Relaxed structures from a DFT study of AlMe2(OiPr) adsorbed on bare Al(111)

They can include metastable forms and reference structures, such as a clean host or a free molecule. Learned potentials proposed many of the starting structures, and made any amorphous part.

A slab (Al65C5H13O), relaxed in r2SCAN+rVV10 with the first 32 atoms held:
84
Lattice="11.281 0 0 -5.6405 9.7697 0 0 0 31" pbc="T T F"
Al 0 1.628 5
Al 2.82 1.628 5
Al 5.641 1.628 5
Al 8.461 1.628 5
Al -1.41 4.071 5
Al 1.41 4.071 5
Al 4.23 4.071 5
Al 7.051 4.071 5
Al -2.82 6.513 5
Al 0 6.513 5
Al 2.82 6.513 5
Al 5.641 6.513 5
Al -4.23 8.956 5
Al -1.41 8.956 5
Al 1.41 8.956 5
Al 4.23 8.956 5
Al 1.41 0.814 7.303
Al 4.23 0.814 7.303
Al 7.051 0.814 7.303
Al 9.871 0.814 7.303
Al 0 3.257 7.303
Al 2.82 3.257 7.303
Al 5.641 3.257 7.303
Al 8.461 3.257 7.303
Al -1.41 5.699 7.303
Al 1.41 5.699 7.303
Al 4.23 5.699 7.303
Al 7.051 5.699 7.303
Al -2.82 8.141 7.303
Al 0 8.141 7.303
Al 2.82 8.141 7.303
Al 5.641 8.141 7.303
Al 8.446 0.005 9.615
Al 11.264 0.007 9.604
Al 1.423 2.436 9.626
Al 7.039 2.443 9.613
Al 9.862 2.453 9.608
Al -2.821 4.886 9.625
Al -0.013 4.888 9.61
Al 2.805 4.896 9.607
Al 5.636 4.883 9.611
Al -4.23 7.331 9.611
Al -1.416 7.337 9.616
Al 1.398 7.337 9.617
Al 4.22 7.333 9.602
Al 2.825 0.035 9.657
Al 5.631 0.005 9.652
Al 4.201 2.422 9.658
Al -0.032 1.628 11.898
Al 8.452 1.628 11.939
Al -1.425 4.079 11.948
Al 1.395 4.098 11.903
Al 4.218 4.086 11.906
Al 7.047 4.071 11.942
Al -2.821 6.516 11.945
Al -0.004 6.521 11.944
Al 2.811 6.523 11.939
Al 5.636 6.515 11.929
Al -4.248 8.956 11.898
Al 1.42 8.95 11.947
Al 4.218 8.959 11.937
Al 5.638 1.619 11.968
Al -1.401 8.961 11.975
Al 2.761 1.659 12.297
O 2.927 1.564 14.154
Al 4.508 0.678 14.506
H 1.223 2.641 14.508
H 5.812 2.886 15.044
H 0.798 0.26 15.058
H 6.882 1.489 15.139
C 1.952 2.081 15.109
H -2.323 8.184 15.076
H -0.575 8.039 15.245
C 5.866 1.837 15.347
C -1.423 8.713 15.396
H 3.158 3.82 15.522
C 1.25 0.928 15.794
C 2.636 3.031 16.067
H 1.949 0.351 16.403
H 0.46 1.309 16.443
H 5.732 1.796 16.436
H -1.502 8.885 16.478
H 3.359 2.505 16.694
H 1.894 3.494 16.719

A slab (Al65C5H13O), relaxed in r2SCAN+rVV10 with the first 32 atoms held:
84
Lattice="11.281 0 0 -5.6405 9.7697 0 0 0 31" pbc="T T F"
Al 0 1.628 5
Al 2.82 1.628 5
Al 5.641 1.628 5
Al 8.461 1.628 5
Al -1.41 4.071 5
Al 1.41 4.071 5
Al 4.23 4.071 5
Al 7.051 4.071 5
Al -2.82 6.513 5
Al 0 6.513 5
Al 2.82 6.513 5
Al 5.641 6.513 5
Al -4.23 8.956 5
Al -1.41 8.956 5
Al 1.41 8.956 5
Al 4.23 8.956 5
Al 1.41 0.814 7.303
Al 4.23 0.814 7.303
Al 7.051 0.814 7.303
Al 9.871 0.814 7.303
Al 0 3.257 7.303
Al 2.82 3.257 7.303
Al 5.641 3.257 7.303
Al 8.461 3.257 7.303
Al -1.41 5.699 7.303
Al 1.41 5.699 7.303
Al 4.23 5.699 7.303
Al 7.051 5.699 7.303
Al -2.82 8.141 7.303
Al 0 8.141 7.303
Al 2.82 8.141 7.303
Al 5.641 8.141 7.303
Al 0 -0.001 9.624
Al 2.804 0.004 9.608
Al 5.626 0.01 9.604
Al -1.408 2.447 9.611
Al 7.04 2.448 9.602
Al 1.404 2.452 9.614
Al 4.217 2.454 9.616
Al 5.624 4.889 9.616
Al 8.445 4.891 9.603
Al -1.396 7.319 9.617
Al 4.219 7.327 9.611
Al 7.039 7.338 9.605
Al 2.817 9.767 9.612
Al 0.003 4.922 9.656
Al 2.811 4.888 9.655
Al 1.379 7.305 9.65
Al -0.002 1.633 11.942
Al 2.814 1.635 11.94
Al 5.628 1.636 11.933
Al 8.457 1.632 11.93
Al -1.423 4.085 11.906
Al 7.037 4.076 11.934
Al -2.847 6.518 11.886
Al 5.63 6.514 11.938
Al -4.249 8.965 11.943
Al -1.431 8.974 11.893
Al 1.395 8.96 11.902
Al 4.226 8.956 11.94
Al 1.413 4.08 11.968
Al 4.237 4.064 11.951
Al 2.813 6.505 11.959
Al -0.083 6.568 12.414
O 0.188 6.407 14.247
Al 1.744 5.435 14.487
H -2.498 6.927 14.748
H -0.872 8.895 14.807
H 3.194 7.579 14.954
H 0.398 3.275 15.062
H 2.12 3.013 15.32
H -1.97 5.339 15.344
H 4.093 6.11 15.321
C 1.316 3.749 15.417
C 3.101 6.57 15.362
C -1.901 6.416 15.509
C -0.463 6.88 15.466
H 0.739 8.672 15.515
C -0.309 8.38 15.591
H 0.085 6.399 16.287
H 2.839 6.664 16.425
H 1.197 3.951 16.49
H -2.336 6.648 16.484
H -0.695 8.713 16.557

A slab (Al65C5H13O), relaxed in r2SCAN+rVV10 with the first 32 atoms held:
84
Lattice="11.281 0 0 -5.6405 9.7697 0 0 0 31" pbc="T T F"
Al 0 1.628 5
Al 2.82 1.628 5
Al 5.641 1.628 5
Al 8.461 1.628 5
Al -1.41 4.071 5
Al 1.41 4.071 5
Al 4.23 4.071 5
Al 7.051 4.071 5
Al -2.82 6.513 5
Al 0 6.513 5
Al 2.82 6.513 5
Al 5.641 6.513 5
Al -4.23 8.956 5
Al -1.41 8.956 5
Al 1.41 8.956 5
Al 4.23 8.956 5
Al 1.41 0.814 7.303
Al 4.23 0.814 7.303
Al 7.051 0.814 7.303
Al 9.871 0.814 7.303
Al 0 3.257 7.303
Al 2.82 3.257 7.303
Al 5.641 3.257 7.303
Al 8.461 3.257 7.303
Al -1.41 5.699 7.303
Al 1.41 5.699 7.303
Al 4.23 5.699 7.303
Al 7.051 5.699 7.303
Al -2.82 8.141 7.303
Al 0 8.141 7.303
Al 2.82 8.141 7.303
Al 5.641 8.141 7.303
Al 2.806 0.011 9.607
Al 8.46 0 9.625
Al 11.268 0.003 9.61
Al 4.22 2.448 9.602
Al 7.052 2.447 9.61
Al -1.416 2.452 9.618
Al 1.397 2.451 9.617
Al 2.805 4.889 9.614
Al 5.624 4.893 9.604
Al -4.217 7.321 9.625
Al 1.398 7.328 9.612
Al 4.221 7.338 9.608
Al -0.005 9.767 9.612
Al -2.816 4.92 9.66
Al -0.01 4.887 9.652
Al -1.439 7.306 9.656
Al -0.004 1.634 11.945
Al 2.811 1.636 11.938
Al 5.636 1.629 11.929
Al 8.459 1.629 11.944
Al 1.419 4.062 11.945
Al 4.217 4.074 11.936
Al 7.032 4.071 11.898
Al 2.811 6.512 11.938
Al 5.61 6.514 11.899
Al -4.245 8.981 11.902
Al -1.421 8.968 11.908
Al 1.406 8.954 11.943
Al 4.215 8.963 11.947
Al -1.403 4.073 11.98
Al -0.002 6.501 11.963
Al -2.878 6.543 12.301
O -2.706 6.453 14.158
Al -1.181 5.471 14.51
H -4.303 7.678 14.527
H 6.318 5.33 14.993
H 0.277 7.594 15.022
H 8.77 3.295 15.098
H 1.249 6.128 15.107
C -3.642 7.03 15.117
H -0.777 3.053 15.309
C 0.261 6.544 15.325
C -1.589 3.777 15.431
H -2.278 8.629 15.604
C 6.82 5.929 15.755
C -2.883 7.877 16.114
H 7.451 5.27 16.354
H 6.057 6.362 16.406
H 0.137 6.513 16.415
H -1.68 3.971 16.508
H -2.224 7.261 16.732
H -3.586 8.387 16.775

A slab (Al65C5H13O), relaxed in r2SCAN+rVV10 with the first 32 atoms held:
84
Lattice="11.281 0 0 -5.6405 9.7697 0 0 0 31" pbc="T T F"
Al 0 1.628 5
Al 2.82 1.628 5
Al 5.641 1.628 5
Al 8.461 1.628 5
Al -1.41 4.071 5
Al 1.41 4.071 5
Al 4.23 4.071 5
Al 7.051 4.071 5
Al -2.82 6.513 5
Al 0 6.513 5
Al 2.82 6.513 5
Al 5.641 6.513 5
Al -4.23 8.956 5
Al -1.41 8.956 5
Al 1.41 8.956 5
Al 4.23 8.956 5
Al 1.41 0.814 7.303
Al 4.23 0.814 7.303
Al 7.051 0.814 7.303
Al 9.871 0.814 7.303
Al 0 3.257 7.303
Al 2.82 3.257 7.303
Al 5.641 3.257 7.303
Al 8.461 3.257 7.303
Al -1.41 5.699 7.303
Al 1.41 5.699 7.303
Al 4.23 5.699 7.303
Al 7.051 5.699 7.303
Al -2.82 8.141 7.303
Al 0 8.141 7.303
Al 2.82 8.141 7.303
Al 5.641 8.141 7.303
Al 2.783 -0.001 9.647
Al 5.625 0.014 9.614
Al 8.451 0.017 9.613
Al 4.218 2.444 9.608
Al 7.047 2.45 9.614
Al 9.861 2.446 9.606
Al -0.016 4.895 9.613
Al 2.803 4.896 9.616
Al 5.635 4.892 9.61
Al 8.452 4.889 9.604
Al -1.412 7.336 9.605
Al 1.396 7.343 9.61
Al 4.21 7.344 9.607
Al -4.236 7.362 9.613
Al 0.019 0.005 9.654
Al 1.394 2.455 9.653
Al 5.631 1.639 11.928
Al 8.445 1.646 11.933
Al -0.003 1.657 11.947
Al 2.789 1.662 11.947
Al -1.421 4.084 11.932
Al 4.215 4.088 11.936
Al 7.043 4.071 11.933
Al -2.822 6.511 11.886
Al -0.012 6.529 11.929
Al 2.799 6.535 11.941
Al 5.622 6.516 11.887
Al -1.425 8.968 11.912
Al 1.394 8.976 11.934
Al 4.215 8.969 11.916
Al 1.392 4.104 11.957
Al -4.248 8.884 12.41
O -4.241 9.204 14.241
Al 1.495 1.271 14.471
H -3.17 6.708 14.79
H 5.565 6.922 14.78
H 4.062 1.199 14.981
H 10.209 1.457 14.988
H -0.264 2.999 15.245
H 3.394 2.788 15.343
C 3.187 1.715 15.383
C -0.149 1.917 15.35
H -2.184 8.035 15.434
H 4.812 8.392 15.426
C -4.311 8.411 15.464
C -3.118 7.484 15.558
C 5.641 7.694 15.551
H -4.253 9.142 16.282
H 3.099 1.444 16.444
H -0.072 1.708 16.426
H -3.109 6.992 16.532
H 5.545 7.207 16.523

A slab (Al65C5H13O), relaxed in rev-vdW-DF2 with the first 32 atoms held:
84
Lattice="11.4311 0 0 -5.7155 9.8996 0 0 0 31.4123" pbc="T T F"
Al 0 1.65 5.066
Al 2.857 1.65 5.066
Al 5.716 1.65 5.066
Al 8.573 1.65 5.066
Al -1.429 4.125 5.066
Al 1.429 4.125 5.066
Al 4.286 4.125 5.066
Al 7.145 4.125 5.066
Al -2.857 6.6 5.066
Al 0 6.6 5.066
Al 2.857 6.6 5.066
Al 5.716 6.6 5.066
Al -4.286 9.075 5.066
Al -1.429 9.075 5.066
Al 1.429 9.075 5.066
Al 4.286 9.075 5.066
Al 1.429 0.825 7.4
Al 4.286 0.825 7.4
Al 7.145 0.825 7.4
Al 10.002 0.825 7.4
Al 0 3.3 7.4
Al 2.858 3.3 7.4
Al 5.716 3.3 7.4
Al 8.573 3.3 7.4
Al -1.429 5.775 7.4
Al 1.429 5.775 7.4
Al 4.286 5.775 7.4
Al 7.145 5.775 7.4
Al -2.857 8.249 7.4
Al 0 8.249 7.4
Al 2.858 8.249 7.4
Al 5.716 8.249 7.4
Al -1.419 2.475 9.737
Al 1.46 2.457 9.741
Al 7.153 2.465 9.744
Al 0.005 4.941 9.738
Al 2.865 4.95 9.735
Al 5.735 4.935 9.746
Al -4.264 7.415 9.746
Al -1.416 7.422 9.744
Al 1.436 7.425 9.744
Al 4.296 7.419 9.729
Al -5.712 9.893 9.734
Al 2.861 9.893 9.743
Al 2.882 0.029 9.784
Al 4.274 2.44 9.784
Al -2.836 4.938 9.763
Al 0.012 9.893 9.792
Al 0.006 1.63 12.057
Al 5.75 1.618 12.143
Al 8.602 1.625 12.111
Al -1.406 4.111 12.123
Al 1.448 4.129 12.058
Al 4.311 4.113 12.07
Al 7.179 4.101 12.126
Al -2.82 6.582 12.127
Al 0.035 6.587 12.111
Al 2.888 6.584 12.1
Al 5.752 6.578 12.106
Al 1.478 9.047 12.118
Al -4.264 9.058 12.071
Al -1.383 9.061 12.141
Al 4.315 9.055 12.1
Al 2.826 1.667 12.462
O 3.016 1.554 14.33
H 1.244 2.547 14.643
Al 4.612 0.65 14.679
H 5.937 2.861 15.211
H -2.317 8.272 15.205
C 2.04 2.105 15.273
H 6.982 1.435 15.385
H 3.128 3.972 15.436
H -0.555 8.107 15.365
H 1.018 0.203 15.458
C 5.96 1.814 15.549
C -1.404 8.788 15.539
C 1.441 0.986 16.106
C 2.684 3.209 16.093
H 5.784 1.805 16.641
H -1.479 8.938 16.633
H 0.634 1.384 16.739
H 3.473 2.811 16.749
H 1.925 3.696 16.724
H 2.197 0.527 16.761

A slab (Al65C5H13O), relaxed in vdW-DF2 with the first 32 atoms held:
84
Lattice="11.5698 0 0 -5.7849 10.0198 0 0 0 31.7936" pbc="T T F"
Al 0 1.67 5.128
Al 2.892 1.67 5.128
Al 5.785 1.67 5.128
Al 8.678 1.67 5.128
Al -1.446 4.175 5.128
Al 1.446 4.175 5.128
Al 4.338 4.175 5.128
Al 7.231 4.175 5.128
Al -2.892 6.68 5.128
Al 0 6.68 5.128
Al 2.892 6.68 5.128
Al 5.785 6.68 5.128
Al -4.338 9.185 5.128
Al -1.446 9.185 5.128
Al 1.446 9.185 5.128
Al 4.338 9.185 5.128
Al 1.446 0.835 7.49
Al 4.338 0.835 7.49
Al 7.231 0.835 7.49
Al 10.124 0.835 7.49
Al 0 3.34 7.49
Al 2.892 3.34 7.49
Al 5.785 3.34 7.49
Al 8.678 3.34 7.49
Al -1.446 5.845 7.49
Al 1.446 5.845 7.49
Al 4.338 5.845 7.49
Al 7.231 5.845 7.49
Al -2.892 8.349 7.49
Al 0 8.349 7.49
Al 2.892 8.349 7.49
Al 5.785 8.349 7.49
Al 1.479 2.48 9.844
Al 4.333 2.471 9.849
Al 2.944 0.021 9.931
Al -1.425 2.496 9.85
Al 7.262 2.493 9.863
Al -2.863 4.989 9.889
Al 0.008 5 9.862
Al 2.901 4.994 9.867
Al 5.813 4.99 9.874
Al -4.304 7.497 9.851
Al -1.425 7.535 9.922
Al 1.444 7.499 9.866
Al 4.347 7.5 9.85
Al -5.763 10.014 9.855
Al -0.004 9.977 9.902
Al 2.904 10.005 9.852
Al 0.068 1.644 12.231
Al 5.822 1.645 12.193
Al 1.508 4.102 12.23
Al 4.371 4.113 12.24
Al 1.491 9.138 12.239
Al -4.309 9.165 12.197
Al 4.376 9.155 12.244
Al 8.736 1.638 12.261
Al -1.393 4.144 12.268
Al 7.285 4.135 12.311
Al -2.85 6.636 12.276
Al 0.064 6.623 12.297
Al 2.931 6.643 12.253
Al 5.823 6.641 12.264
Al -1.387 9.097 12.557
Al 2.942 1.619 12.916
O 3.089 1.433 14.784
H 2.111 3.231 15.108
Al -1.744 9.854 15.206
H 6.285 1.133 15.598
C 2.485 2.419 15.74
H -3.949 8.517 15.665
H 0.582 1.369 15.766
H 0.721 9.427 15.889
C 5.809 0.243 16.025
H -2.534 7.53 16.037
H 4.4 3.384 16.087
C -2.945 8.544 16.103
C 1.305 1.778 16.475
C 3.569 2.973 16.665
H 5.714 0.405 17.106
H 1.637 0.974 17.134
H 0.8 2.534 17.082
H -3.058 8.774 17.17
H 3.959 2.201 17.333
H 3.149 3.773 17.28
